RPBE//rev-vdW-DF2 gives the splitting of adsorbed SiHBr₂ into adsorbed SiHBr and one bromine adatom on the silicon-terminated (210) face of TiSi (axis lengths b < c < a) a reaction barrier measured from the adsorbed reactant of 0.11 eV.